Calculated properties

Crystal  Symmetry  Case  Theory  Remark  Result
Mn2IrSi  F-43m  -  PBEsol  -  formation energy -0.40 eV per atom
PdBiSe  P3m1  neutral vacant Se site (VSe), 27-atom cell, chemical potentials of the pure elements  PBEsol  -  formation energy 1.57 eV
CeNi2  Fd-3m  -  PBEsol  -  density of states within about 0.4 eV of the Fermi level 2.140 states/eV per atom
ordered Ba0.5Sr0.5ZnSi0.5Sn0.5  P3m1  neutral Zn self-interstitial (Zn_i), 24-atom cell, chemical potentials of the pure elements  PET-OMAD-S (machine-learned potential)  -  formation energy 0.55 eV
AgGaOS (110)  P21/c  9.2 Å thin film  LDA  doubtful: it includes the strain energy of another functional's geometry  surface energy 0.43 J/m²
HfCoSi  P4/nmm  -  SevenNet-l3i5 (machine-learned potential)  -  volume 14.9 Å³ per atom
Cd6SSe5  P31m  -  SevenNet-0 (machine-learned potential)  -  volume 29.3 Å³ per atom
SnHgSe2  R3m  sheet, 1 layer  r2SCAN+D3(BJ)  doubtful  ionization energy 4.87 eV
ScAlGe  C2/m  -  HSE06  doubtful: it includes the strain energy of another functional's geometry  formation energy -0.58 eV per atom
NiSiP2  P3m1  substitutional Sb on the Si site (SbSi), 1 in every 9 substituted  PBEsol  -  density of states within about 0.4 eV of the Fermi level 0.359 states/eV per atom
HfSn2Se6  R-3  -  HSE06+D3(BJ)  -  calculated widest gap near the Fermi level 0.852 eV; calculated gap between filled and empty levels 0.852 eV
β-yttrium pyrosilicate  -  -  MACE-MPA-0 (machine-learned potential)  -  formation energy -3.40 eV per atom